DFT results

## H⁺ loss from the rearranged gas-phase RuH4⁺ ion to give RuH3
ωB97M-V//ωB97X-D3(BJ) results
remark: not checked against measurements
D(0 K): 8.54 eV

## YF3 surface with (010) orientation, ligand transfer F* + BCl3 → Cl* + BFCl2, which hands Cl to a top Y atom (originally bonded to 8 F), 1.66 nm² slab cell
RPBE//r2SCAN+rVV10 results
remark: r2SCAN+rVV10 missed its lab check on barriers; a lower path may exist; the saddle may be that of another motion
activation energy from the adsorbed state: 0.20 eV
E_TS − E_separated reactants: 0.52 eV
transition-state energy relative to the adsorbed products: 0.38 eV
overall activation energy with desorption included, taken as the largest climb from any state to a later one: 0.52 eV

## gas-phase protolysis Al(N(CH3)2)3 + HCl → Al(N(CH3)2)2Cl + HN(CH3)2
PW6B95-D3(BJ)//ωB97X-D3(BJ) results
enthalpy change of the reaction at 298 K: -82.1 kJ/mol

## N vacancy near the interface of Si3N4 on the polar faces of Al0.25Ga0.75N, 1.4 Å into the Al0.25Ga0.75N from interface 1, the metal face, (0001), of Al0.25Ga0.75N against Si3N4, total charge +1, reaction: the N vacancy + H2 → 2 H on its cations
r2SCAN results
remark: one path at one site in one model; the start was held apart, and is no minimum; not checked against measurements
ΔE_rxn: -1.93 eV

## amorphous InGaZnO4 (a-InGaZnO4), O atom (bonded to 3 Ga; 2.50 Å from the defect) at an O vacancy holding one H (charge -1; as H on metal; the missing O was bonded to 1 Ga and 2 Zn; nearest metals Ga at 1.7 Å, Zn at 1.9 Å, Zn at 2.1 Å, Ga at 3.2 Å and Ga at 3.6 Å)
LAK on r2SCAN geometries results
remark: such values missed their lab check; a learned potential made the glass; it may ionize in a larger cell; metals trap two of the electrons, and in HSE06 such forms are almost never as stable as charge +1
electric quadrupole coupling constant C_Q of the O-17 nucleus: 4.03 MHz

## Ti(N(CH3)2)Cl adsorbed on Al-terminated Al3Ti(110)
rev-vdW-DF2 results
remark: the program warned about an electronic state
shortest Ti-Ti bond length at the adsorbate/surface interface: 2.62 Å
shortest Ti-Al distance (adsorbate Ti, surface Al): 2.81 Å
shortest N-Al distance (adsorbate N, surface Al): 2.01 Å
shortest Cl-Al distance (adsorbate Cl, surface Al): 2.60 Å
intramolecular Ti–N bond length of the adsorbed species: 2.08 Å
intramolecular C–N bond length of the adsorbed species: 1.48 Å

## NH2/NH-terminated β-Si3N4(0001) (6.0 and 6.0 nm⁻², respectively), reaction N-SiH2I* + NH2 → N-SiHI* + NH3 (hydrogen abstraction by a radical; following N-H* + SiH2I2 → N-SiH2I* + HI; the grafted Si is bonded to one NH of the surface), A_cell = 1.50 nm²
transition-state theory on HSE06-D3(BJ)//r2SCAN+rVV10 with a CCSD(T) cluster correction results
remark: not checked against measurements
base-10 log of the elementary-step rate constant, in s⁻¹, from the adsorbed initial state at 300 °C: 9.7

## BHBr2 adsorbed on Mo(321)
detailed balance with unit sticking on rev-vdW-DF2 results
remark: this method missed its lab check on binding energies
log10 of the desorption rate constant in s⁻¹ at 200 °C: -13.1
log10 of the desorption rate constant in s⁻¹ at 300 °C: -7.9
log10 of the desorption rate constant in s⁻¹ at 400 °C: -4.3

## ferroelectric orthorhombic hafnia, N-on-O substitution, 4a site, nearest neighbours 3 Hf + 1 O, d_avg = 2.21 Å
G0W0 from r2SCAN + r2SCAN relaxation energies results
remark: the host's gap may be too narrow; not converged with the cell's size; not checked against measurements
ε(4+/3+) − E_v: 0.54 eV
ε(3+/2+) − E_v: 1.64 eV
ε(2+/0) − E_v: 1.77 eV
ε(0/-) − E_v: 2.40 eV

## Si(111) with one H bonded to every outermost Si atom, etch step (*Si)3SiH + H2O(g) + NH3(g) → (*Si)3Si(OH) + H2(g) + NH3(g) (H2O replacing H, with NH3 as the proton's relay), 1.15 nm² slab cell
ωB97M-V//r2SCAN+rVV10 results
remark: r2SCAN+rVV10 missed its lab check on barriers; a higher saddle may lie on the way; the saddle covers only part of the step
activation energy from the adsorbed state: 1.02 eV
E_TS − E_separated reactants: 0.48 eV
transition-state energy relative to the adsorbed products: 1.26 eV

## the reaction CH3CH(CH3)CH3* → CH3C(CH3)CH3* + H* on Ru(0001)
harmonic transition-state theory on RPBE//rev-vdW-DF2 results
log10(k_rev/s⁻¹) at 300 °C, per site at unit coverages: 8.3
log10 of the reactive sticking coefficient at 300 °C: -15.1

## 4H-silicon carbide, Ir interstitial, total magnetization (μB): 1 for q = +2, 0 for q = +1, metastable minimum for q = +2
HSE06 results
remark: one charge is never the lowest (negative U)
mass-weighted atomic displacement between the relaxed +2 and +1 charge states: 1.67 amu^½ Å
max. atomic displacement, +2/+1: 0.10 Å